Computed values

crystal	space group	system	theory	remark	result
tetragonal MnFe₅Al₄	P4/mmm	-	LDA	doubtful; without LO-TO splitting	maximum zone-center phonon frequency (no LO-TO splitting) 376 cm⁻¹
orthorhombic K₂MgIBr₃	Immm	external pressure of 1.5 GPa	MGGAC	-	strong optical absorption onset E_onset at 10 μm⁻¹ 6.492 eV; R(589 nm) 6.786 %; index of refraction at 589 nm 1.704; optical constant k at λ = 589 nm 0.000; index of refraction at 193 nm 2.177; optical constant k at λ = 193 nm 0.141